Simulation summary

When the band of the O-H stretch of hydrogen-bonded OH bonded to Hf and Si (one mode per cell) at the reacting site before the step O-H* + O-HfBr3* → (O)2HfBr2* + HBr (earlier: HfBr4 binds at O-H and loses Br as HBr) on amorphous SiO2 with 4.1 OH/nm² (A_cell = 1.5 nm²) is calculated with DFT-PBEsol (remark: one small patch, and a learned potential made the glass), the mean length of the stretching bonds is 0.996 Å.